Computed values

## CdTe (cadmium(II) telluride) [F-43m, No. 216], (110) facet, 18.5 Å slab, relaxed in the 1×1 cell, cut between atomic planes 2.32 Å apart, with Cd and Te outermost on both sides, for the Cd atom 2.41 Å below the outermost atom
r2SCAN results
outward displacement from the bulk site: 0.12 Å
lateral displacement from the bulk site: 0.03 Å
Bader charge: 0.59 e
shortest Cd-Te distance: 2.812 Å

## WSi2 (tungsten silicide) [I4/mmm, No. 139], (112) facet, C11b structure, 15.7 Å slab, relaxed in the 1×1 cell, cut between atomic planes 0.67 Å apart, with Si outermost on both sides, for the outermost Si atom
r2SCAN results
outward displacement from the bulk site: 0.12 Å
lateral displacement from the bulk site: 0.42 Å
Bader charge: -0.15 e
shortest Si-Si distance: 2.332 Å

## Ga2O3 (gallium sesquioxide) [C2/m, No. 12], (-201) facet, β-gallia-type structure, axes b < c < a, β = 104°, 18.8 Å slab, relaxed in the 1×1 cell, a corrugated cut whose sides interlock by 0.03 Å, with Ga outermost on both sides, for the Ga atom 1.68 Å below the outermost atom
r2SCAN results
outward displacement from the bulk site: 0.46 Å
lateral displacement from the bulk site: 0.34 Å
Bader charge: 1.97 e
shortest Ga-O distance: 1.895 Å

## MoSi2, step along [1-11] on the (110) surface, C11b structure, unreconstructed, one layer high, from the vicinal (3 2 -1) surface with terraces 9.8 Å wide, second lowest-energy edge termination in PBEsol at midway chemical potentials, whose least coordinated atom is Si with 5 neighbours, with 1 more Si atom per period than the crystal and its terraces would have, for the Si atom with 9 neighbours within 3.13 Å
PBEsol results
outward displacement from the bulk site (normal to the vicinal surface): 0.19 Å
mean change in its bond lengths from the bulk: 1.6 %

## VAl3 (vanadium trialuminide) [I4/mmm, No. 139], (001) facet, D022 structure, 16.5 Å slab, relaxed in the 1×1 cell, cut between atomic planes 2.06 Å apart, with Al outermost on one side and V and Al on the other, on the side cut with V and Al outermost, for the Al atom 2.21 Å below the outermost atom
r2SCAN results
remark: r2SCAN probably overstates the clean faces' magnetism
outward displacement from the bulk site: 0.00 Å
lateral displacement from the bulk site: 0.00 Å
Bader charge: 0.02 e
shortest Al-Al distance: 2.646 Å
atomic magnetic moment: 0.02 μB

## RuAl (ruthenium monoaluminide) [Pm-3m, No. 221], [1-10]-oriented step edge on the (110) face, unreconstructed, one layer high, from the vicinal (2 2 -1) surface with terraces 6.0 Å wide, second lowest-energy edge termination in PBEsol at midway chemical potentials, whose least coordinated atom is Ru with 7 neighbours, with 0.5 fewer Al atoms per period than the crystal and its terraces would have, for the Ru atom with 13 neighbours within 3.09 Å
PBEsol results
outward displacement from the bulk site (normal to the vicinal surface): 0.25 Å
mean change in its bond lengths from the bulk: 1.0 %
centre of its occupied d states (relative to the Fermi level): -2.40 eV

## MgF2 [P42/mnm], (101) surface, rutile-type structure, 17.7 Å slab, relaxed in the 1×1 cell, cut between atomic planes 1.00 Å apart, with F outermost on both sides, for the F atom 1.43 Å below the outermost atom
r2SCAN results
outward displacement from the bulk site: 0.06 Å
lateral displacement from the bulk site: 0.03 Å
Bader charge: -0.87 e
shortest F-Mg distance: 2.012 Å

## Mo (molybdenum) [Im-3m, No. 229], [01-1] step (for a miscut toward (111)) on the (211) surface, unreconstructed, one layer high, from the vicinal (433) surface with terraces 6.3 Å wide, for the Mo atom with 10 neighbours within 3.25 Å
PBEsol results
outward displacement from the bulk site (normal to the vicinal surface): -0.08 Å
mean change in its bond lengths from the bulk: -1.9 %
centre of its occupied d states (relative to the Fermi level): -2.56 eV

## CoSi2 (cobalt disilicide), loosely packed step along the [11-2] direction on the (111) facet, fluorite structure, unreconstructed, terrace ending in a whole Si-Co-Si layer, one layer high, from the vicinal (132) surface with terraces 7.5 Å wide, second lowest-energy edge termination in PBEsol at midway chemical potentials, whose least coordinated atom is Si with 5 neighbours, stoichiometric, for the Si atom with 9 neighbours within 2.76 Å
PBEsol results
outward displacement from the bulk site (normal to the vicinal surface): 0.00 Å
mean change in its bond lengths from the bulk: -0.4 %

## Pb (elemental lead) [Fm-3m, No. 225], {100}-microfaceted close-packed step (A step) on the (111) surface, unreconstructed, one layer high, from the vicinal (223) surface with terraces 14.1 Å wide, for the Pb atom with 10 neighbours within 4.18 Å
PBEsol results
outward displacement from the bulk site (normal to the vicinal surface): 0.05 Å
mean change in its bond lengths from the bulk: -0.4 %

## Ru (elemental ruthenium) [P63/mmc, No. 194], [0001]-oriented step edge on the (10-10) face, unreconstructed, terrace ending in a close pair of planes, one layer high, from the vicinal (4-1-30) surface with terraces 9.4 Å wide, second lowest-energy edge termination in PBEsol, whose least coordinated atom is Ru with 5 neighbours, mean over the Ru atoms with 8 neighbours within 3.15 Å
PBEsol results
outward displacement from the bulk site (normal to the vicinal surface): -0.11 Å
mean change in its bond lengths from the bulk: -1.3 %
centre of its occupied d states (relative to the Fermi level): -2.65 eV

## NiAl [Pm-3m], (310) surface, 15.4 Å slab, relaxed in the 1×1 cell, cut between atomic planes 0.90 Å apart, with Ni and Al outermost on both sides, for the outermost Al atom
r2SCAN results
remark: r2SCAN probably overstates the clean faces' magnetism
outward displacement from the bulk site: -0.06 Å
lateral displacement from the bulk site: 0.11 Å
Bader charge: 1.22 e
shortest Al-Ni distance: 2.388 Å